Computed values

| formula | symmetry | system | method | heat of solution of Cu [eV] | heat of solution of Cu at saturation [eV] | change of volume by one atom of Cu [Å³] | excess of the heat at saturation over that from the element [eV] |
|---|---|---|---|---|---|---|---|
| Hf₂ZrC₃ | P-3m1 | dilute Cu impurity | DFT-r2SCAN | 1.99 | 2.02 | 9.8 | 0.03 |
| Ti₃NbC₂N₂ | R-3m | dilute Cu impurity | DFT-PBEsol | 2.94 | 2.94 | 0.5 | 0.00 |
| VReCo2B2 | Pmn21 | dilute Cu solute | DFT-r2SCAN | 0.89 | 0.89 | 1.5 | 0.00 |
| Hf₁₀Ta₆C₁₅ | Im-3m | dilute Cu impurity | DFT-PBEsol | 2.73 | 2.73 | 9.2 | 0.00 |